First-principles data

- quartz (SiO2) in P3221, no. 154, oxygen-site sulfur adjacent to silicon-site zirconium, charge +3, spin 1/2, about C1 symmetry, nucleus: S with 1 O at 1.58 Å and 1 Si at 2.34 Å, part of the defect and with the most spin: HSE06 hybrid DFT (remark: the isotropic part lacks core polarization) isotropic component of the sulfur-33 hyperfine interaction 35.4 MHz, anisotropic ³³S hyperfine parameter b (A∥ = a + 2b) 80.6 MHz
- baddeleyite-type HfO2, oxygen-site sulfur adjacent to oxygen-site sulfur, charge -1, spin 1/2, on the O site with 3 Hf at a mean 2.08 Å and the O site with 3 Hf at a mean 2.08 Å, about C1 symmetry, nucleus: S with 4 Hf at 2.43 to 2.89 Å and 4 O at 2.65 to 2.74 Å, part of the defect, 2.45 Å from the atom with the most spin: r²SCAN on HSE06 geometries (remark: the isotropic part lacks core polarization) isotropic component of the sulfur-33 hyperfine interaction -1.14 MHz, anisotropic ³³S hyperfine parameter b (A∥ = a + 2b) 0.27 MHz